DFT results

Q: What does DFT-r2SCAN give for AlSnS2 in R-3m?
A: The atomic volume is 21.2 Å³/atom.

Q: What does WC give for Pt at the Ta position (PtTa) in Ba2LaTaO6 in R-3 (1/4 substitution) (remark: doubtful: it includes the strain energy of another functional's geometry)?
A: The ΔE_sub is 9.18 eV.

Q: What does HSE06+D3(BJ) give for Si at the Ga position (SiGa) (site 4 of 5) in Ga5Al3Te3Se5 in P3m1 (1/15 substitution) (remark: doubtful)?
A: The computed max. energy gap near EF is 0.770 eV.

Q: What does DFT-r2SCAN give for ZrTaO4 in P21/c?
A: The atomic volume is 12.3 Å³/atom.

Task: estimate the DFT-r2SCAN result for Pd2AgTe4 in I4_1/amd.
Answer: density of electronic states g(E) within roughly 0.4 eV on either side of the Fermi level 0.541 states/eV per atom

Task: estimate the DFT-r2SCAN result for the (110) face of Rb2TaF2Br4 in C2/m (t_film = 11.9 Å).
Answer: mean NN distance 2.470 Å, film thickness t from the outermost nuclear positions 9.612 Å and closest atom–atom distance 1.915 Å

Q: What does DFT-r2SCAN give for the (100) face of YbAu3 in Pmmn (t_film = 4.9 Å) (remark: doubtful)?
A: The mean NN distance is 2.927 Å, the film thickness t from the outermost nuclear positions is 3.074 Å and the closest atom–atom distance is 2.882 Å.

Q: What does v2-sregTM give for a neutral Sb monovacancy (VSb) in CaZnSbH in P3m1 (36-atom supercell)?
A: The computed max. energy gap near EF is 0.613 eV and the computed ε(lowest unoccupied) − ε(highest occupied) is 0.000 eV.

Task: estimate the DFT-r2SCAN result for In5AlP2As4 in Cm.
Answer: unit-cell parameter a 18.37 Å, unit-cell parameter b 4.220 Å and unit-cell edge length c 8.443 Å

Task: estimate the rev-vdW-DF2 result for Ba2BiSb3O8 in Cm.
Answer: atomic volume 20.4 Å³/atom

Q: What does DFT-HSE06 give for a neutral In monovacancy (VIn) (site 4 of 5) in In5Al3PSb7 in Pm (32-atom supercell)?
A: The computed max. energy gap near EF is 0.374 eV and the computed ε(lowest unoccupied) − ε(highest occupied) is 0.000 eV.

Task: estimate the DFT-HSE06 result for a (010)-cut slab of Sc6Zn5Sn (film thickness ~7 Å, {110}-oriented with respect to the parent cubic axes, Zr in place of the outermost Sc).
Answer: computed bandgap energy 0.00 eV

Task: estimate the DFT-PBEsol result for Co5Pt3Ni6 in P3m1.
Answer: density of electronic states g(E) within roughly 0.4 eV on either side of the Fermi level 1.238 states/eV per atom, near-EF spin polarization -64.12 %, Voigt–Reuss–Hill shear modulus 100.5 GPa, Young's modulus (Voigt–Reuss–Hill average) 264.7 GPa, single-crystal elastic constant C11 414.7 GPa and single-crystal elastic constant C12 175.8 GPa

Q: What does DFT-PBEsol give for the (100) face of CaPt2Ga2 in P4/nmm (t_film = 8.2 Å)?
A: The density of electronic states g(E) within roughly 0.2 eV on either side of the Fermi level is 0.458 states/eV per atom.

Task: estimate the DFT-PBEsol result for Co substituting for Ni (4-fold site) in CaLa2Ni4Ga2 in C2/m (1 in 12).
Answer: ΔE_sub 0.55 eV

Q: What does DFT-PBEsol give for Mg at the vanadium position (Mg(V)) in 211 MAX phase V2AlC (1/16 substitution)?
A: The density of electronic states g(E) within roughly 0.4 eV on either side of the Fermi level is 0.522 states/eV per atom.

Task: estimate the DFT-HSE06 result for the (110) surface of Pt3AuZn4 in P4/mmm (8.1 Å film).
Answer: density of electronic states g(E) within roughly 0.2 eV on either side of the Fermi level 0.265 states/eV per atom

Task: estimate the r2SCAN+rVV10 result for a neutral Cu interstitial in Ge3BiGaTe6 in Cm (33-atom cell).
Answer: density of electronic states g(E) within roughly 0.4 eV on either side of the Fermi level 0.295 states/eV per atom

Q: What does AK13 give for Ru at the Nb position (RuNb) in M-YNbO4 (1/4 substitution)?
A: The total spin magnetic moment of the cell is 1 μB and the largest single-site spin moment (m_max) is 0.665 μB.

Task: estimate the DFT-r2SCAN result for the (001) face of NbCo3 in Pmmn (t_film = 9.0 Å).
Answer: computed bandgap energy 0.00 eV

Task: estimate the DFT-HSE06 result for the (110) face of GeSiC in I4_1md (t_film = 4.7 Å).
Answer: computed bandgap energy 1.11 eV

Q: What does r2SCAN+D3(BJ) give for a neutral S monovacancy (VS) (next to 2 Nb and 1 Ta) in Ta2NbMoS8 in Pmm2 (24-atom supercell)?
A: The density of electronic states g(E) within roughly 0.4 eV on either side of the Fermi level is 0.387 states/eV per atom.

Task: estimate the HISS result for Pt2Pd7 in P-31m.
Answer: computed bandgap energy 0.00 eV

Q: What does DFT-HSE06 give for Cu at the Pd position (CuPd) in Zr3PtPd2Al3 in P31m (1/6 substitution)?
A: The density of electronic states g(E) within roughly 0.4 eV on either side of the Fermi level is 0.533 states/eV per atom.